crystal	case	method	remark	result
HCOOH on the bare surface of amorphous InGaZnO4	coverage 0.86 per nm², reacted: split into CHO2 (on In and Zn) and H (on O), 1 O-H bond opened	r²SCAN+rVV10	not checked against measurements; one small patch, and a learned potential made the glass; other products may be lower	reactive adsorption energy from the gas (negative if exothermic) -2.38 eV
bare W(110)	reaction [C5H7O2]* + Hf(NEtMe)4 → NEtMe* + [C5H7O2]Hf(NEtMe)3* (Hf(NEtMe)4 = tetrakis(ethylmethylamido)hafnium) at a full inhibitor layer of acetylacetone (enol) (bound by Hacac → C5H7O2* + ½ H2; 2.7 per nm²), 1.48 nm² cell	r²SCAN+rVV10	not checked against measurements; from a constrained structure, not a true saddle	E_TS relative to the separated reactants 4.05 eV; activation energy E_a referenced to the adsorbed state 4.94 eV
gas-phase ion-pair formation e⁻ + MoCp2F → MoCpF⁺ + Cp⁻ + e⁻	-	ωB97M-V//ωB97X-D3(BJ)	not checked against measurements	minimum energy thermochemically required for the reaction at 0 K 8.32 eV
polar o-phase (Pca21) ZrO2 (011) film with 6 layers of metal ions and vacuum on both sides	polar axis along c, 1×2 supercell, 1 O²⁻ transferred from the negative to the positive surface per 76 Å²	one-shot HSE06 on r²SCAN+rVV10 orbitals and geometries	not checked against measurements	specific surface energy (mean of both faces) 1.45 J m-2; energy difference E − E_m (m: bulk monoclinic P21/c phase) 633.7 meV per cation; energy of the parent bulk crystal relative to the bulk monoclinic (P21/c) phase 62.4 meV per cation